GGA-PBEsol gives Sr2CdO3 in I4/mmm, no. 139 an enthalpy of formation of -2.23 eV atom⁻¹.